Q: What does r2SCAN meta-GGA give for Sc6As5Te in C2/m?
A: The ε′(633 nm) is 11 and the imaginary part of the relative permittivity at 633 nm is 11.

Task: estimate the r2SCAN meta-GGA result for Ni<sub>2</sub>ZrLaAs<sub>2</sub> in No. 164.
Answer: ε′(633 nm) 4.6 and imaginary part of the relative permittivity at 633 nm 14

Q: What does r2SCAN meta-GGA give for CaAu2GaAl in P4/nmm?
A: The ε′(633 nm) is -10 and the imaginary part of the relative permittivity at 633 nm is 15.

Q: What does r2SCAN meta-GGA give for Au<sub>3</sub>RhCa<sub>2</sub>Ge<sub>4</sub> in No. 115?
A: The ε′(633 nm) is -6.5 and the imaginary part of the relative permittivity at 633 nm is 10.

Task: estimate the r2SCAN meta-GGA result for BiPt<sub>9</sub>Y<sub>2</sub> in No. 123.
Answer: ε′(633 nm) 10 and imaginary part of the relative permittivity at 633 nm 26

Task: estimate the r2SCAN meta-GGA result for Pd<sub>4</sub>ScSr<sub>2</sub>Ge<sub>3</sub> in No. 115.
Answer: ε′(633 nm) -5.5 and imaginary part of the relative permittivity at 633 nm 11

Q: What does r2SCAN meta-GGA give for Cu<sub>4</sub>RbSe<sub>3</sub> in No. 123?
A: The ε′(633 nm) is 5.3 and the imaginary part of the relative permittivity at 633 nm is 1.9.

Task: estimate the r2SCAN meta-GGA result for AlHfSi in No. 63.
Answer: ε′(633 nm) 11 and imaginary part of the relative permittivity at 633 nm 18

Task: estimate the r2SCAN meta-GGA result for AlGa<sub>9</sub>Zn<sub>2</sub> in No. 123.
Answer: ε′(633 nm) -47 and imaginary part of the relative permittivity at 633 nm 19

Q: What does r2SCAN meta-GGA give for Ag<sub>3</sub>Pd<sub>2</sub>Ba in No. 191?
A: The ε′(633 nm) is -4.7 and the imaginary part of the relative permittivity at 633 nm is 10.

Q: What does r2SCAN meta-GGA give for AgMg<sub>3</sub>Ba<sub>2</sub> in No. 166?
A: The ε′(633 nm) is -13 and the imaginary part of the relative permittivity at 633 nm is 11.

Task: estimate the r2SCAN meta-GGA result for Zn<sub>3</sub>PdSr<sub>2</sub> in No. 69.
Answer: ε′(633 nm) -12 and imaginary part of the relative permittivity at 633 nm 9.0

Q: What does r2SCAN meta-GGA give for SrMgIn2Ga in I-4m2?
A: The ε′(633 nm) is -2.3 and the imaginary part of the relative permittivity at 633 nm is 32.

Task: estimate the r²SCAN+rVV10 result for LaCa<sub>3</sub>Se<sub>4</sub> in No. 65.
Answer: ε′(633 nm) 2.8 and imaginary part of the relative permittivity at 633 nm 0.77

Q: What does r2SCAN meta-GGA give for AgNiSr<sub>2</sub> in No. 38?
A: The ε′(633 nm) is -4.2 and the imaginary part of the relative permittivity at 633 nm is 14.

Q: What does r2SCAN meta-GGA give for Zn<sub>6</sub>PdSr<sub>2</sub> in No. 164?
A: The ε′(633 nm) is -18 and the imaginary part of the relative permittivity at 633 nm is 18.